{"compound": "Gd4Cu2O", "space_group": "I4/mmm", "method": "r2SCAN", "remark": "the magnetic order is undecided", "largest atomic moment [μB]": 7.10, "magnetisation [T]": 0.00, "size of the spin polarisation at Fermi level [%]": 0.00, "lead of parallel spins over the best other order [meV per magnetic atom]": -2}
{"compound": "B2 cobalt aluminide", "space_group": "Pm-3m", "method": "r2SCAN", "largest atomic moment [μB]": 0.59, "magnetisation [T]": 0.00, "size of the spin polarisation at Fermi level [%]": 0.00, "lead of parallel spins over the best other order [meV per magnetic atom]": -21}